Task: estimate the r²SCAN+rVV10 result for the (10-3) face of BiAgPd3 (P21/m).
Answer: surface formation energy 1.3 J/m²

Task: estimate the PBEsol result for the (211) face of Pd2PbO4 (I41/a).
Answer: surface formation energy 1.1 J/m²

Task: estimate the r2SCAN result for the (110) face of BaSiP2 (I-42d).
Answer: surface formation energy 0.5 J/m²

Q: What does r²SCAN+rVV10 give for the (0001) face of hexagonal Sb2Te (P-3m1)?
A: The surface formation energy is 0.2 J/m².

Q: What does r²SCAN+rVV10 give for the (110) surface of AgMg2InS4 (Pmn21)?
A: The surface formation energy is 0.6 J/m².

Q: What does r2SCAN give for the (20-21) surface of hexagonal ZrP (P63/mmc)?
A: The surface formation energy is 1.5 J/m².

Task: estimate the r2SCAN result for the (100) face of gallium antimonide.
Answer: surface formation energy 0.8 J/m²

Q: What does r2SCAN give for the (1-11) surface of Ag3Mo3O9(AsO4) (P-1)?
A: The surface formation energy is 0.5 J/m².

Task: estimate the r2SCAN result for the (001) surface of LiRa3Ti5Ta3O21 (Cmc21).
Answer: surface formation energy 1.1 J/m²

Task: estimate the r2SCAN result for the (001) face of Sc5GeS4 (I4/m).
Answer: surface formation energy 0.7 J/m²

Task: estimate the r2SCAN result for the (110) face of TaInSr2O6 (I4/m).
Answer: surface formation energy 1.2 J/m²

Task: estimate the r²SCAN+rVV10 result for the (10-10) face of hexagonal antiperovskite BiBa3N.
Answer: surface formation energy 0.6 J/m²

Task: estimate the r2SCAN result for the (110) face of InCdAsS (Pca21).
Answer: surface formation energy 0.5 J/m²

Q: What does r2SCAN give for the (13-41) surface of Ga3VO7 (R3m)?
A: The surface formation energy is 1.0 J/m².

Q: What does r²SCAN+rVV10 give for the (0001) face of SnSeS (P3m1)?
A: The surface formation energy is 0.1 J/m².

Task: estimate the r²SCAN+rVV10 result for the (11-20) surface of Sr3ZnPtO6 (R-3c).
Answer: surface formation energy 1.2 J/m²

Q: What does r²SCAN+rVV10 give for the (101) face of MgCu2GeTe4 (I-42m)?
A: The surface formation energy is 0.5 J/m².

Q: What does r2SCAN give for the (10-11) face of Sc4TlN3 (P63/mmc)?
A: The surface formation energy is 1.6 J/m².

Q: What does r2SCAN give for the (100) surface of ScCoGa5 (P4/mmm) (no spin)?
A: The surface formation energy is 1.3 J/m².

Q: What does r²SCAN+rVV10 give for the (11-1) surface of Au2InTe3 (Cc)?
A: The surface formation energy is 0.4 J/m².

Q: What does r2SCAN give for the (10-12) face of Hf3Y2N4 (P-3m1)?
A: The surface formation energy is 1.8 J/m².

Q: What does r2SCAN give for the (110) face of L12 Ag3Mg?
A: The surface formation energy is 1.1 J/m².

Task: estimate the r²SCAN+rVV10 result for the (01-18) face of InCdPS (R3m).
Answer: surface formation energy 0.7 J/m²

Q: What does r2SCAN give for the (105) face of Sc5SbS4 (Immm)?
A: The surface formation energy is 0.5 J/m².

Task: estimate the r²SCAN+rVV10 result for the (010) face of MgHo2 (Cmcm).
Answer: surface formation energy 1.1 J/m²

Task: estimate the r²SCAN+rVV10 result for the (111) face of In2Zn3Te6 (C2).
Answer: surface formation energy 0.5 J/m²

Q: What does r²SCAN+rVV10 give for the (10-11) face of kotulskite (palladium monotelluride)?
A: The surface formation energy is 0.6 J/m².

Task: estimate the r2SCAN result for the (31-3) face of Al3BN4 (Cm).
Answer: surface formation energy 1.9 J/m²

Q: What does r²SCAN+rVV10 give for the (001) face of Sn2Ag2Pr (I4/mmm)?
A: The surface formation energy is 0.9 J/m².

Task: estimate the r²SCAN+rVV10 result for the (010) face of SbSe2 (Cmc21).
Answer: surface formation energy 0.3 J/m²

Task: estimate the r2SCAN result for the (11-23) face of Ni9Mg2La (R-3m).
Answer: surface formation energy 1.9 J/m²

Task: estimate the r2SCAN result for the (110) surface of FeCo (Fd-3m).
Answer: surface formation energy 2.5 J/m²